{"formula": "ordered TiIn0.5Al0.5", "sg": "P4/mmm", "xc": "HSE06", "theoretical band gap [eV]": 0.00}
{"formula": "IrGa2", "sg": "Fm-3m", "xc": "PET-MAD-S 1.6 (machine-learned potential)", "lowest optical phonon at the zone centre (negative if imaginary) [cm⁻¹]": 153.6}
{"formula": "Ru3RhNiAl5", "sg": "P4mm", "xc": "r²SCAN+rVV10", "remark": "doubtful", "density of states within about 0.2 eV of the Fermi level [states/eV per atom]": 0.459}
{"formula": "Pb7SnS8", "sg": "Fm-3m", "xc": "SOGGA", "volume [Å³ per atom]": 25.1}
{"formula": "Y4As3Bi", "sg": "Cmmm", "xc": "r²SCAN+rVV10", "density of states within about 0.2 eV of the Fermi level [states/eV per atom]": 0.094}
{"formula": "In4SnSb2Se", "sg": "I-42m", "xc": "PBEsol", "elastic constant C44 [GPa]": 24.62, "Poisson's ratio (Hill average)": 0.297, "longitudinal speed of sound in a polycrystal [km/s]": 3.421, "transverse speed of sound in a polycrystal [km/s]": 1.837, "elastic Debye temperature [K]": 189.2}
{"formula": "ScPt2Hg", "sg": "P4/mmm", "xc": "HSE06", "theoretical band gap [eV]": 0.00}
{"formula": "CuV4AlTe8", "sg": "P-42m", "xc": "PET-OMat-S (machine-learned potential)", "remark": "without LO-TO splitting", "highest zone-center phonon frequency [cm⁻¹]": 284}
{"formula": "Na4SrCSe", "sg": "P-6m2", "xc": "PBEsol", "density of states within about 0.2 eV of the Fermi level [states/eV per atom]": 0.226}
{"formula": "PdS6Br2", "sg": "P-1", "case": "+1% [001] uniaxial strain, lateral dimensions fixed", "xc": "r²SCAN+rVV10", "remark": "doubtful", "mean electron effective mass [electron masses]": 1.30}
{"formula": "wurtzite ZnTe", "xc": "HSE06", "mean electron effective mass [electron masses]": 0.12, "lab value": "ZnTe (phase not stated): electron mass 0.122 m_e (3.5 K, cyclotron resonance)"}
{"formula": "Hf2ZrFe4Ge4", "sg": "Immm", "xc": "r2SCAN", "net magnetic moment [μB per atom]": 0.79}